crystal  space group  system  theory  surface energy [J/m2]
yttrium copper silicide (YCuSi3)  P2/m  (110) surface, 8.4-Å-thick slab  PET-MAD-S 1.6 (machine-learned potential)  1.10
Ca4Sb2N  I4/mmm  (100) surface, 11.8-Å-thick slab  PET-OMAD-S (machine-learned potential)  0.71
titanium molybdenum aluminum carbide (TiMoAlC)  P6_3mc  (11-20) surface, 7.5-Å-thick slab  GGA-PBEsol  2.84
titanium molybdenum silicide (TiMoSi4)  C2/m  (100) surface, 13.5-Å-thick slab  PET-OMAD-S (machine-learned potential)  1.28